{"formula": "Ba2CaSnSe4", "sg": "P2/m", "xc": "r²SCAN + spin-orbit coupling", "valence spin splitting [meV]": 0.00, "valence spin splitting coefficient α [eV Å]": 0.00, "conduction spin splitting [meV]": 0.00, "conduction spin splitting coefficient α [eV Å]": 0.00}
{"formula": "AuScSnS3", "sg": "Cmcm", "xc": "r²SCAN + spin-orbit coupling", "valence spin splitting [meV]": 0.00, "valence spin splitting coefficient α [eV Å]": 0.00, "conduction spin splitting [meV]": 0.00, "conduction spin splitting coefficient α [eV Å]": 0.00}
{"formula": "Na3SbO9P2", "sg": "P212121", "xc": "r²SCAN + spin-orbit coupling", "valence spin splitting [meV]": 0.00, "conduction spin splitting [meV]": 0.00}
{"formula": "Y2OTe2", "sg": "Ibam", "xc": "r²SCAN + spin-orbit coupling", "valence spin splitting [meV]": 0.00, "valence spin splitting coefficient α [eV Å]": 0.00, "conduction spin splitting [meV]": 0.00, "conduction spin splitting coefficient α [eV Å]": 0.00}
{"formula": "Zn2SiF8", "sg": "C2/m", "xc": "r²SCAN + spin-orbit coupling", "valence spin splitting [meV]": 0.00, "valence spin splitting coefficient α [eV Å]": 0.00, "conduction spin splitting [meV]": 0.00, "conduction spin splitting coefficient α [eV Å]": 0.00}
{"formula": "CdZnO2", "sg": "I-42d", "xc": "r²SCAN + spin-orbit coupling", "valence spin splitting [meV]": 0.00, "valence spin splitting coefficient α [eV Å]": 0.08, "conduction spin splitting [meV]": 0.00}
{"formula": "C2H4LiN5O6", "sg": "C2/c", "xc": "r²SCAN + spin-orbit coupling", "valence spin splitting [meV]": 0.00, "valence spin splitting coefficient α [eV Å]": 0.00, "conduction spin splitting [meV]": 0.00, "conduction spin splitting coefficient α [eV Å]": 0.00}
{"formula": "TiGeTe4", "sg": "Cmc21", "xc": "r²SCAN + spin-orbit coupling", "valence spin splitting [meV]": 31, "valence spin splitting coefficient α [eV Å]": 0.73, "conduction spin splitting [meV]": 5}
{"formula": "K2SbB3O8", "sg": "P21/c", "xc": "r²SCAN + spin-orbit coupling", "valence spin splitting [meV]": 0.00, "valence spin splitting coefficient α [eV Å]": 0.00, "conduction spin splitting [meV]": 0.00, "conduction spin splitting coefficient α [eV Å]": 0.00}
{"formula": "SrCa2(TeO3)3", "sg": "P21", "xc": "r²SCAN + spin-orbit coupling", "valence spin splitting [meV]": 0.00, "conduction spin splitting [meV]": 5}
{"formula": "SnAlCsF6", "sg": "Cm", "xc": "r²SCAN + spin-orbit coupling", "valence spin splitting [meV]": 7, "conduction spin splitting [meV]": 0.00}
{"formula": "PaLiNa2Se4", "sg": "P2/m", "xc": "r²SCAN + spin-orbit coupling", "valence spin splitting [meV]": 0.00, "valence spin splitting coefficient α [eV Å]": 0.00, "conduction spin splitting [meV]": 0.00, "conduction spin splitting coefficient α [eV Å]": 0.00}
{"formula": "monoclinic rubidium tantalate", "xc": "r²SCAN + spin-orbit coupling", "valence spin splitting [meV]": 0.00, "valence spin splitting coefficient α [eV Å]": 0.00, "conduction spin splitting [meV]": 0.00, "conduction spin splitting coefficient α [eV Å]": 0.00}
{"formula": "SiPF", "sg": "R3m", "xc": "r²SCAN + spin-orbit coupling", "valence spin splitting [meV]": 0.00, "conduction spin splitting [meV]": 0.00}
{"formula": "TlBiBr4", "sg": "C2/c", "xc": "r²SCAN + spin-orbit coupling", "valence spin splitting [meV]": 0.00, "valence spin splitting coefficient α [eV Å]": 0.00, "conduction spin splitting [meV]": 0.00, "conduction spin splitting coefficient α [eV Å]": 0.00}
{"formula": "RbYSnCl6", "sg": "P312", "xc": "r²SCAN + spin-orbit coupling", "valence spin splitting [meV]": 15, "conduction spin splitting [meV]": 300}
{"formula": "GaHF4", "sg": "C2/c", "xc": "r²SCAN + spin-orbit coupling", "valence spin splitting [meV]": 0.00, "valence spin splitting coefficient α [eV Å]": 0.00, "conduction spin splitting [meV]": 0.00, "conduction spin splitting coefficient α [eV Å]": 0.00}
{"formula": "C16H21N3", "sg": "Cc", "xc": "r²SCAN + spin-orbit coupling", "valence spin splitting [meV]": 0.00, "conduction spin splitting [meV]": 0.00}
{"formula": "Y4N2Te2S", "sg": "C2/m", "xc": "r²SCAN + spin-orbit coupling", "valence spin splitting [meV]": 0.00, "valence spin splitting coefficient α [eV Å]": 0.00, "conduction spin splitting [meV]": 0.00, "conduction spin splitting coefficient α [eV Å]": 0.00}
{"formula": "SnSe2", "sg": "Ibam", "xc": "r²SCAN + spin-orbit coupling", "valence spin splitting [meV]": 0.00, "valence spin splitting coefficient α [eV Å]": 0.00, "conduction spin splitting [meV]": 0.00, "conduction spin splitting coefficient α [eV Å]": 0.00}
{"formula": "K4Bi2O5", "sg": "P-1", "xc": "r²SCAN + spin-orbit coupling", "valence spin splitting [meV]": 0.00, "valence spin splitting coefficient α [eV Å]": 0.00, "conduction spin splitting [meV]": 0.00, "conduction spin splitting coefficient α [eV Å]": 0.00}
{"formula": "Tl3OF", "sg": "P21/m", "xc": "r²SCAN + spin-orbit coupling", "valence spin splitting [meV]": 0.00, "valence spin splitting coefficient α [eV Å]": 0.00, "conduction spin splitting [meV]": 0.00, "conduction spin splitting coefficient α [eV Å]": 0.00}
{"formula": "K2AgAsBr6", "sg": "R-3", "xc": "r²SCAN + spin-orbit coupling", "valence spin splitting [meV]": 0.00, "valence spin splitting coefficient α [eV Å]": 0.00, "conduction spin splitting [meV]": 0.00, "conduction spin splitting coefficient α [eV Å]": 0.00}
{"formula": "MgCaSrP2", "sg": "Cmc21", "xc": "r²SCAN + spin-orbit coupling", "valence spin splitting [meV]": 8, "valence spin splitting coefficient α [eV Å]": 0.11, "conduction spin splitting [meV]": 0.00}
{"formula": "tantalum dioxide fluoride", "sg": "Cc", "xc": "r²SCAN + spin-orbit coupling", "valence spin splitting [meV]": 8, "conduction split off energy [eV]": 0.46, "conduction spin splitting [meV]": 6, "conduction spin splitting coefficient α [eV Å]": 0.20}
{"formula": "K4CsCl5", "sg": "Immm", "xc": "r²SCAN + spin-orbit coupling", "valence spin splitting [meV]": 0.00, "valence spin splitting coefficient α [eV Å]": 0.00, "conduction spin splitting [meV]": 0.00, "conduction spin splitting coefficient α [eV Å]": 0.00}
{"formula": "Cd2CN2F2", "sg": "C2/m", "xc": "r²SCAN + spin-orbit coupling", "valence spin splitting [meV]": 0.00, "valence spin splitting coefficient α [eV Å]": 0.00, "conduction spin splitting [meV]": 0.00, "conduction spin splitting coefficient α [eV Å]": 0.00}
{"formula": "V2Zn2BaO8", "sg": "P-3", "xc": "r²SCAN + spin-orbit coupling", "valence spin splitting [meV]": 0.00, "valence spin splitting coefficient α [eV Å]": 0.00, "conduction spin splitting [meV]": 0.00, "conduction spin splitting coefficient α [eV Å]": 0.00}
{"formula": "ZrSe2S", "sg": "P21/m", "xc": "r²SCAN + spin-orbit coupling", "valence spin splitting [meV]": 0.00, "valence spin splitting coefficient α [eV Å]": 0.00, "conduction spin splitting [meV]": 0.00, "conduction spin splitting coefficient α [eV Å]": 0.00}
{"formula": "Na2Mg(SO3)2·2H2O", "sg": "P-1", "xc": "r²SCAN + spin-orbit coupling", "valence spin splitting [meV]": 0.00, "valence spin splitting coefficient α [eV Å]": 0.00, "conduction spin splitting [meV]": 0.00, "conduction spin splitting coefficient α [eV Å]": 0.00}
{"formula": "ZnC4O4·2H2O", "sg": "C2/c", "xc": "r²SCAN + spin-orbit coupling", "valence spin splitting [meV]": 0.00, "valence spin splitting coefficient α [eV Å]": 0.00, "conduction spin splitting [meV]": 0.00, "conduction spin splitting coefficient α [eV Å]": 0.00}
{"formula": "CaYbBr4", "sg": "Cmmm", "xc": "r²SCAN + spin-orbit coupling", "valence spin splitting [meV]": 0.00, "valence spin splitting coefficient α [eV Å]": 0.00, "conduction spin splitting [meV]": 0.00, "conduction spin splitting coefficient α [eV Å]": 0.00}